Calculated properties

Crystal	Space group	System	Method	Heat of solution of Pb [eV]	Heat of solution of Pb at saturation [eV]	Change of volume by one atom of Pb [Å³]
NbFeSi2	Pbam	dilute Pb solute	DFT-r2SCAN	2.67	2.67	13.5